DFT results

a-InGaZnO4 at a low density of 4.75 g/cm³, O atom (neighbours Ga at 1.82 Å (which has 4 O), In at 2.05 Å (4 O), Zn at 2.17 Å (4 O); 3.08 Å from the defect) at an O vacancy holding one H (charge +1; as H on metal; the missing O was bonded to 2 In and 1 Ga; nearest metals Ga at 1.7 Å, In at 2.1 Å, Zn at 3.3 Å, In at 3.4 Å and In at 3.6 Å) by LAK ΔSCF on r²SCAN geometries (remark: not checked against measurements; a learned potential made the glass; includes a lasting rearrangement of the glass; without the cell's charged background, about 0.2 eV higher per unit of positive charge) => O 1s core-level binding energy shift relative to the O average in the defect-free film -0.10 eV